Computed values

Task: estimate the PBE0 result for FeGe5N6O3 (P1) (middle pair).
Answer: calculated electronic gap between occupied and empty levels 2.160 eV, total magnetic moment per cell 8 μB and highest spin moment of any atom 3.779 μB

Task: estimate the PBEsol result for Ta_Ag in orthorhombic AlAgO2 (Pna21) (1 in 8).
Answer: calculated electronic gap between occupied and empty levels 0.086 eV

Task: estimate the PBE0 result for V_Ag (q = 0) in rhombohedral TaAgO3 (R-3c) (40-atom cell).
Answer: calculated electronic gap between occupied and empty levels 0.000 eV, total magnetic moment per cell 1 μB and highest spin moment of any atom 0.109 μB

Task: estimate the SCAN result for Y_i (q = 0) in hexagonal In3CoY8 (P63mc) (24-atom cell).
Answer: calculated electronic gap between occupied and empty levels 0.000 eV

Task: estimate the HSE06 result for Si_N in rock-salt YN (1 in 27).
Answer: calculated electronic gap between occupied and empty levels 0.000 eV, total magnetic moment per cell 1 μB and highest spin moment of any atom 0.221 μB

Task: estimate the DD-RSH-CAM result for Au_Se (site 1 of 2) in ε-InSe (1 in 16).
Answer: calculated electronic gap between occupied and empty levels 0.000 eV

Q: What does optB86b-vdW give for Bi_Sn in orthorhombic SnCdCu2S2Se2 (Fmm2) (1 in 4)?
A: The calculated electronic gap between occupied and empty levels is 0.000 eV.

Task: estimate the HSE06 result for Rb_Ba (site 1 of 2) in monoclinic ZnBa2O3 (C2/c) (1 in 8) (remark: doubtful: the run may have ended in a false, metastable or unconverged electronic or spin state).
Answer: calculated electronic gap between occupied and empty levels 0.000 eV